{"compound": "ordered MgTe0.75S0.25", "space_group": "Pmm2, no. 25", "method": "r2SCAN+rVV10", "density [g/cm3]": 3.51, "decomposition energy (negative if stable) [meV/atom]": 44, "E_coh per atom [eV/atom]": 3.38}
{"compound": "ZnSc2O4", "space_group": "Fd-3m", "method": "AMSET without the carriers' screening of phonons (r2SCAN's bands fitted to HSE06's, with spin-orbit coupling)", "AMSET-calculated hole mobility μ_h at 600 K [cm²/(V s)]": 2, "(S²σ)_max for hole doping (AMSET, T = 600 K) [μW/(cm K²)]": 7.0, "S (AMSET, p = 10¹⁹ cm⁻³, T = 600 K) [uV/K]": 530, "figure of merit zT at 600 K and optimal hole doping, using an assumed value of κ_l": 0.35, "μ_h (AMSET, 600 K, second-best axis) [cm²/(V s)]": 2, "inverse hole lifetime due to polar phonons in the impurity-free crystal at 600 K [per ps]": 350.2}
{"compound": "kesterite-type Ag2ZnGeS4", "system": "(112)-oriented surface", "method": "r²SCAN", "γ_surf [J/m²]": 0.5}
{"compound": "TaBSe", "space_group": "R-3m, no. 166", "method": "optB86b-vdW", "formation energy per atom [eV/atom]": -0.8}
{"compound": "ordered Mg0.5Zn0.5S", "space_group": "P-4m2, no. 115", "method": "B3LYP", "formation energy per atom [eV/atom]": -1.4}
{"compound": "1T-titanium diselenide", "system": "gap: HSE06, wavelength: 365, period: 100, width: 30, height: 150", "method": "Meep, on PBEsol", "wire grid polarizer contrast ratio at 365 nm [dB]": 28.2, "365 nm transmittance as a wire-grid polarizer [%]": 66}
{"compound": "CaCd3O4", "space_group": "Cmmm", "method": "HSE06 with spin-orbit coupling where it matters, at 300 K", "HSE06 hole DOS mass [m_0]": 2.46}
{"compound": "ScPtSn", "space_group": "P-62c", "method": "r²SCAN", "formation energy per atom [eV/atom]": -1.1}
{"compound": "Ga2TeSe2", "space_group": "I41md, no. 109", "method": "an optimally tuned hybrid with spin-orbit coupling", "theoretical VBM–CBM gap [eV]": 2.8}
{"compound": "ordered Cd0.8Zn0.2Te", "space_group": "R3m, no. 160", "method": "r2SCAN's bands fitted to HSE06's (with spin-orbit coupling)", "HSE06+SOC band gap of the bands used [eV]": 1.28}
{"compound": "CdInAlS4", "space_group": "I-4, no. 82", "method": "HSE", "theoretical VBM–CBM gap [eV]": 3.2, "measured": "CdInAlS4 (hexagonal): band gap = 3.2 eV"}
{"compound": "FeNb2O6", "space_group": "Pbcn", "method": "HSE06, on the structure from r2SCAN+U, of the electrons alone, at long wavelengths", "refractive index from the HSE06 hybrid functional": 2.378, "HSE06 birefringence": 0.466}